the gas-phase dissociative ionization e⁻ + SiHFCl → SiFCl + H⁺ + 2 e⁻ was studied in r2SCAN-D4//ωB97X-D3(BJ) (remark: not checked against measurements), where its thermochemical threshold energy at 0 K equals 15.72 eV. Within r2SCAN-D4//ωB97X-D3(BJ), the gas-phase dissociative electron attachment e⁻ + IrCp(CO)(CNMe) → IrCp(CO) + CNMe⁻ (as loosely held pieces) (CNMe: methyl isocyanide) (remark: not checked against measurements; a ground state's spin is unsure) is found to have a thermochemical threshold energy at 0 K of 3.18 eV. Within r2SCAN-D4//ωB97X-D3(BJ), the gas-phase dissociative ionization e⁻ + GeMe3(OiPr) → GeMe2(OiPr)⁺ + CH3 + 2 e⁻ (remark: not checked against measurements) is found to have a thermochemical threshold energy at 0 K of 9.35 eV. Within CCSD(T)//ωB97X-D3(BJ), the OH⁻ + Co(OH) fragmentation channel in DEA to gaseous Co(OH)2 (remark: not checked against measurements) is found to have a thermochemical threshold energy at 0 K of 2.73 eV. Within PBE0-D3(BJ)//ωB97X-D3(BJ), the ionizing collision of an electron with a free AuCl2 molecule producing AuCl + Cl⁺ + 2e (remark: not checked against measurements) is found to have a thermochemical threshold energy at 0 K of 15.63 eV. the gas-phase dissociative electron attachment e⁻ + Ta(NtBu)H → Ta(NtBu) + H⁻ was studied in r2SCAN-D4//ωB97X-D3(BJ) (remark: not checked against measurements; a ground state's spin is unsure; lacks the spin-orbit correction), where its thermochemical threshold energy at 0 K equals 2.28 eV. the ionizing collision of an electron with a free RuO2Cl2 molecule producing RuOCl2 + O⁺ + 2e was studied in PBE0-D3(BJ)//ωB97X-D3(BJ) (remark: not checked against measurements; a ground state's spin is unsure), where its thermochemical threshold energy at 0 K equals 17.43 eV. Within PBE0-D3(BJ)//ωB97X-D3(BJ), the gas-phase dissociative electron attachment e⁻ + NiCp → Ni + Cp⁻ (remark: not checked against measurements) is found to have a thermochemical threshold energy at 0 K of 0.96 eV. Within PBE0-D3(BJ)//ωB97X-D3(BJ), the gas-phase DEA reaction HfF4(NH3) + e⁻ → HfF3(NH3)⁻ + F (remark: not checked against measurements) is found to have a thermochemical threshold energy at 0 K of 6.25 eV. the gas-phase dissociative ionization e⁻ + Fe(CO)4(NCMe) → Fe(CO)3(NCMe)⁺ + CO + 2 e⁻ (NCMe: acetonitrile) was studied in r2SCAN-D4//ωB97X-D3(BJ) (remark: not checked against measurements; the double hybrid and the other functionals disagree; a ground state's spin is unsure), where its thermochemical threshold energy at 0 K equals 8.43 eV. Within CCSD(T)//ωB97X-D3(BJ), the gas-phase ion-pair formation e⁻ + ReOBr → ReBr⁺ + O⁻ + e⁻ (remark: not checked against measurements; some of this molecule's thresholds have a large triples correction; includes a large, rough spin-orbit shift) is found to have a thermochemical threshold energy at 0 K of 12.96 eV. Within CCSD(T)//ωB97X-D3(BJ), the gas-phase DEA process e⁻ + Ga(OSiH3) → Ga + SiH3O⁻ (remark: not checked against measurements) is found to have a thermochemical threshold energy at 0 K of 1.85 eV. the gas-phase dissociative ionization e⁻ + Hf(SH)2 → Hf(SH) + SH⁺ + 2 e⁻ was studied in CCSD(T)//ωB97X-D3(BJ) (remark: not checked against measurements), where its thermochemical threshold energy at 0 K equals 14.45 eV. the electron-induced dipolar dissociation of gaseous TaOCl into O⁻ and TaCl⁺ was studied in r2SCAN-D4//ωB97X-D3(BJ) (remark: not checked against measurements; a ground state's spin is unsure; lacks the spin-orbit correction), where its thermochemical threshold energy at 0 K equals 13.97 eV. Within CCSD(T)//ωB97X-D3(BJ), the gas-phase ion-pair formation e⁻ + GeF2Cl2 → GeF2Cl⁺ + Cl⁻ + e⁻ (remark: not checked against measurements) is found to have a thermochemical threshold energy at 0 K of 9.82 eV. the electron-induced dipolar dissociation of gaseous SO2Br into O⁻ and SOBr⁺ was studied in ωB97M-V//ωB97X-D3(BJ) (remark: not checked against measurements), where its thermochemical threshold energy at 0 K equals 11.60 eV.